amorphous In-Ga-Zn oxide (In:Ga:Zn = 10:1:1), O atom (bonded to 4 In; 2.72 Å from the defect) at an O vacancy holding one H (charge -1; as H on metal; the missing O was bonded to 4 In; nearest metals In at 2.0 Å, In at 2.5 Å, In at 2.5 Å, Ga at 2.7 Å and In at 3.2 Å) / r2SCAN meta-GGA (remark: such values missed their lab check; a learned potential made the glass; it may ionize in a larger cell; metals trap two of the electrons, and in HSE06 such forms are almost never as stable as charge +1; includes a lasting rearrangement of the glass) / ¹⁷O QCC (C_Q): -3.60 MHz / electric field gradient asymmetry parameter: 0.87
F⁻ cleavage of Si-C in SiF$_{3}$-CF$_{3}$(aq), a cluster model of a low-κ film as made or after plasma, 3 further explicit waters, etchant at 1 mol/L, associative path / ωB97M-V/SMD//B3LYP-D4 (remark: this method missed its lab check) / Gibbs free energy barrier at 25 °C (largest rise from the reactants or any preceding minimum): 117.2 kJ mol⁻¹ / log10 k (Eyring, per bond, k in s⁻¹, 25 °C, 1 M etchant): -7.7